DFT results

Si8GeCSn6 in Amm2 by DFT-PBE => mean bond length at the C site for 4-fold coordination 2.156 Å
monoclinic boron carbide in Cm by DFT-PBEsol => mean bond length at the C site for 4-fold coordination 1.614 Å